## Ag₃CuBr₄ (silver copper bromide) (R-3m, no. 166)
PBE+D3(BJ) results
remark: doubtful: it includes the strain energy of another functional's geometry
formation energy: -0.37 eV/atom

## Au₃CuSi₄ (gold copper silicide) (P2/m, no. 10)
DFT-LDA results
remark: doubtful: it includes the strain energy of another functional's geometry
formation energy: 0.07 eV/atom